DFT results

Compound & Symmetry & Case & Theory & Remark & Result \\
\hline
Zn5S3SeTe & Imm2 & - & DFT-PBE & - & formation energy -0.7 eV/atom \\
HfMoAs4 & Cm & Sb substituting for As (next to 3 As, 2 Hf and 3 Mo), 1 in 24 & MACE-MPA-0 (machine-learned potential) & - & substitution energy 0.5 eV \\
hexagonal ordered Hf0.5Zr0.5N & P-6m2 & N-site C (C_N), 5.56% C doping & DFT-r2SCAN & - & lattice constant a 3.165 Å; lattice constant c 5.459 Å; mean distance from the doped site to its 6 nearest neighbours 2.275 Å; change in volume per atom 0.419 % \\
W2Mo2Te5Se3 & - & sheet & PET-MAD-S 1.6 (machine-learned potential) & - & formation energy -0.4 eV/atom \\
trigonal GaIn2SeS3 & P3m1 & two-dimensional crystal, layer number N = 1 & r2SCAN+D3(BJ) & - & mean distance to the nearest neighbour 2.452 Å; height between the outermost atoms 9.724 Å; lattice constant a 3.940 Å \\
monoclinic W3Ge2Si4 (010) & C2/m & film 6.9 angstroms in thickness & DFT-r2SCAN & doubtful: it includes the strain energy of another functional's geometry & surface energy 2.2 J/m2 \\
orthorhombic Al2InP3 & Imm2 & neutral vacancy on the P sublattice (V_P) (next to 2 Al and 2 In), calculated in a cell of 30 atoms & RPBE & - & computed widest gap near the Fermi level 0.932 eV; computed gap between filled and empty levels 0.097 eV \\
tetragonal CoFeCaP2 & I-4m2 & - & DFT-PBE & - & lattice constant a 3.789 Å; lattice constant c 9.974 Å; density 5.028 g/cm³; mean distance to the nearest neighbour 2.373 Å; shortest distance between two atoms 2.216 Å \\
Cu3BiS3 & P212121 & Ge substituting for Bi, 1 in 4 & DFT-PBE & - & lattice constant a 6.853 Å; lattice constant b 7.844 Å; lattice constant c 10.19 Å; mean distance from the doped site to its 3 nearest neighbours 2.448 Å; change in volume per atom -1.010 % \\
trigonal Pb2Ag5O6 & P-31m & Pb-site As (As_Pb), 16.7% As doping & DFT-PBE & - & density of states within about 0.4 eV of the Fermi level 0.138 states/eV per atom \\
monoclinic Zr2Hf4CN5 & Cm & - & DFT-PBEsol & - & formation energy -1.8 eV/atom \\
trigonal Ti3TaN4 & P-3m1 & neutral Ta-on-Ti antisite defect (Ta_Ti) (site 1 of 2), calculated in a cell of 32 atoms & optB88-vdW & - & density of states within about 0.4 eV of the Fermi level 0.586 states/eV per atom \\